## Se1 Zn1 in F4̄3m, No. 216, coherent (111) twin boundary, a rotation twin, under 2% compressive biaxial strain in the plane, repeated every 36 Å
DFT-r2SCAN results
remark: not checked against measurements; a shift away from the gap comes only from the repetition
calculated bandgap narrowing: -0.002 eV
valence band maximum relative to that of the perfect crystal: 0.003 eV
CBM shift relative to the perfect crystal: 0.005 eV

## gaseous CHClBr2, name: dibromochloromethane
ωB97X-D3(BJ) results
charge on the C atom from Hirshfeld population analysis (HPA): -0.03 e
charge on the H atom from Hirshfeld population analysis (HPA): 0.07 e
charge on the Cl atom from Hirshfeld population analysis (HPA): -0.02 e
Hirshfeld partial charge on each bromine atom: -0.01 e

## isolated Cd⁰–Hf⁰ atom pair, lowest electronic state found, relative to the separate atoms
scalar-relativistic r2SCAN results
remark: not checked against measurements; lacks spin-orbit coupling, which matters here
interatomic potential at 1.1 Å: 160.2 eV
interatomic potential at 1.2 Å: 104.5 eV
interatomic potential at 1.3 Å: 68.93 eV
interatomic potential at 1.4 Å: 45.92 eV
interatomic potential at 1.5 Å: 30.87 eV
interatomic potential at 1.6 Å: 20.92 eV

## the gas-phase reaction ReO3(NEtMe) → ReO3 + NEtMe
r2SCAN-D4//PBE0-D3(BJ) results
remark: not checked against measurements
BDE at 298 K: 349.2 kJ/mol

## Mo1 P1 in P6̄m2, No. 187, unsupported 1.12-nm-thick nanosheet with (101̄0) faces, made, 8 atomic layers, unlike faces with the top one P-terminated, with 9.7 N atoms/nm² adsorbed in an ordered layer on the top face, 300 K, current along [1-210]
PBEsol on rescaled r2SCAN geometries results
remark: not checked against measurements
ballistic conductance normalised to width: 8.34 G₀/nm
area-normalized ballistic conductance: 0.580 ×10¹⁵ S/m²
area-normalized ballistic conductance relative to bulk: 0.924
(σ/τ)/(σ/τ)_bulk at equal constant τ: 0.739
ballistic conductance normalized to the clean-film value in the same crystallographic direction: 1.03

## fluorinated (1̄11) facet of m-HfO₂ carrying 18.3 F per square nanometre, reaction Hf* + F* + SiCl4(g) → HfCl* + SiFCl3(g) at a top Hf atom (originally bonded to already come out onto the surface, 6.3 Å from its site, and has 6 F), in a rebuilt form of the surface, 1.31 nm² cell
rev-vdW-DF2//r2SCAN+rVV10 results
remark: not checked against measurements; the surface has many rebuilt forms, and lower ones may exist; the surface is metastable, as it has a lower form
reaction energy for uptake of the ligand: -0.23 eV

## homonuclear pair of neutral gold atoms in isolation, lowest electronic state found, classical scattering by the repulsive part of the potential, by centre-of-mass energy
scalar-relativistic Hartree-Fock results
remark: not checked against measurements
σ_m at 100 eV: 6.06 Å²
σ_m at 300 eV: 3.98 Å²
σ_m at 1000 eV: 2.34 Å²
σ_m at 3000 eV: 1.36 Å²

## lone Ru adatom on the Si-alloyed Ta(110) surface, with Si in 25% of top-layer sites
r2SCAN+rVV10 results
remark: the added element's arrangement is assumed
adatom–Si bond length (shortest) at the most stable site: 2.33 angstrom
height above the topmost atom of the clean surface at the most stable adsorption site: 1.19 angstrom
Bader partial charge at the energetically preferred site: -1.19 e
absolute value of the Hirshfeld-projected spin moment on the adatom, most stable site: 0.00 μB

## reaction CoCp(CO)2* + H* → Co(CO)2* + CpH* on Si-terminated CoSi2(111)
r2SCAN+rVV10//rev-vdW-DF2 results
remark: this method puts whole depositions too far uphill
surface reaction energy ΔE, each adsorbate in its own cell: -1.08 eV

## gas-phase dissociation BMe2(OCH2CF3) → BMe2 + OCH2CF3
ωB97M-V//ωB97X-D3(BJ) results
remark: not checked against measurements
0 K bond dissociation energy: 5.94 eV

## α-cristobalite SiO2(101) with 4.9 single silanols per nm², reaction O-H* + YCp3 → O-Y(C5H5)2* + CpH (first ligand exchange), 1.63 nm² cell
HSE06-D3(BJ)//r2SCAN+rVV10 results
remark: not checked against measurements
binding energy before reaction (negative if bound): -1.50 eV
energy change on going from the separated reactants to the separated products: -0.84 eV
reaction energy from separated reactants to separated products, best site found: -1.10 eV
ΔE_rxn from the separated reactants to the adsorbed products, prior to desorption: -1.51 eV
desorption energy of the volatile product: 0.68 eV

## bixbyite In₂O₃ in Ia3̄, No. 206, defect pair of a substitutional N impurity at the O site and a vacancy on the In sublattice (N_{O}–V_{In}), charge +4, C1 symmetry, local vibrational mode: the 4th highest of 6 found about its light atoms
DFT-r2SCAN results
remark: its lab check passed, but had no case like this; further local modes may be missing
harmonic ¹⁴N → ¹⁵N isotope shift for the defect N atom: -18.3 cm^-1

## rearranged OH-terminated amorphous InGaZnO₄ with 5.2 OH/nm² replaced by Br, reaction OH(surface) + HBr(g) → Br(surface) + H2O(g), 1.16 nm² cell
HSE06//r2SCAN+rVV10 results
remark: not checked against measurements; a rebuilt layer, which a real surface needn't reach; one patch of a glass that a learned potential made
average reaction energy from zero to this coverage: -0.63 eV
mean energy of reaction for raising the coverage from 3.4 per nm² to this value: -0.24 eV

## reactant complex of the gas-phase reaction Si(CH3)3(N(CH3)2) + cyclo[OSiH2OSiH2OSiH2OSiH2] → Si(CH3)3(OSiH2OSiH2OSiH2OSiH2N(CH3)2), singlet; second reactant: a molecular model of a siloxane ring of four Si; surface modeled: silica
PW6B95-D3(BJ)//ωB97X-D3(BJ) results
remark: not checked against measurements
enthalpy at 298 K with respect to the infinitely separated reactants: -21.4 kJ/mol

## hydroxylated m-ZrO₂(1̄11) with 4.5 × 10¹⁴ bridging OH/cm², reaction O-H* + HfCl4 → O-HfCl3* + HCl, 1.33 nm² cell
HSE06-D3(BJ)//r2SCAN+rVV10 results
remark: not checked against measurements
final-state energy with products adsorbed, relative to reactants at infinite separation: -2.86 eV
ΔE_r for non-interacting reactants going to non-interacting products: -2.25 eV
ΔE_des (gaseous product): 0.61 eV

## amorphous In-Ga-Zn oxide (In:Ga:Zn = 3:1:2), 24 Zn atoms, defect-free, quenched sample 7
LAK on r2SCAN geometries results
remark: such values missed their lab check; a learned potential made the glass
site-averaged absolute value of C_Q for ⁶⁷Zn (all Zn sites): 21.2 MHz
mean zinc-67 quadrupolar coupling magnitude C_Q for the 18 atoms with 4 oxygen nearest neighbours: 20.2 MHz
mean zinc-67 quadrupolar coupling magnitude C_Q for the 5 atoms with 5 oxygen nearest neighbours: 19.4 MHz